Computed values

Task: estimate the PBE0-D3(BJ) result for the gas-phase reaction PCl2(NHtBu) → PCl2 + NHtBu.
Answer: P-N bond length to the leaving ligand in the reactant 1.657 angstrom, sum of Wiberg-Mayer bond orders to the leaving ligand 1.05, compliance-based force constant of the bond that breaks 445 N/m, net Bader charge on the leaving group in the reactant -0.64 e and electronic dissociation energy with fragments kept at their geometries in the reactant 337 kJ mol⁻¹

Task: estimate the PBE0-D3(BJ) result for the gas-phase reaction PH2(NiPr2) → PH2 + NiPr2.
Answer: P-N bond length to the leaving ligand in the reactant 1.684 angstrom, sum of Wiberg-Mayer bond orders to the leaving ligand 0.98, compliance-based force constant of the bond that breaks 439 N/m, net Bader charge on the leaving group in the reactant -0.69 e and electronic dissociation energy with fragments kept at their geometries in the reactant 295 kJ mol⁻¹